Task: estimate the DFT-r2SCAN result for Rb5AgTe3 [No. 189] (at 2 GPa).
Answer: volume 41 Å³/atom

Task: estimate the DFT-PBEsol result for a 2D form of Sb2SeTe2 (+0.75% biaxial strain in its plane).
Answer: directionally averaged hole effective mass (harmonic mean) 0.516 m₀, ΔE vs. the undeformed cell 0.790 meV/atom and average in-plane stress (tensile positive) 0.598 N/m

Q: What does DFT-PBE give for SiGe2 [No. 187] (remark: doubtful: the gap is so narrow that the bands may be crossed or inverted)?
A: The calculated VBM–CBM gap is 0.1 eV.

Task: estimate the MEAM (force field) result for NiFe [No. 166] (-1% uniaxial strain along [11-20]).
Answer: ΔE vs. the undeformed cell 0.754 meV/atom and tension-positive uniaxial stress -2.172 GPa